Simulation summary

trigonal CrScTeO6 in #150 was studied in r²SCAN, where its lowest optical vibration at Γ equals 129 cm⁻¹. orthorhombic Pd4La3Ge4 in #71 was studied in r²SCAN, where its rise of the highest Raman-active line for 1% of linear compression equals 11.4 cm⁻¹. monoclinic ordered CuBSe0.5S1.5 in #5 was studied in HSE, where its calculated band gap equals 2.57 eV. rhombohedral ZnBiO3 in #146 was studied in derived from AMSET without the carriers' screening of phonons (r²SCAN's bands fitted to HSE06's, with spin-orbit coupling), and from the phonons' Boltzmann equation (r²SCAN), where its peak figure of merit with holes at 600 K for the lattice scaled from 300 K equals 0.156.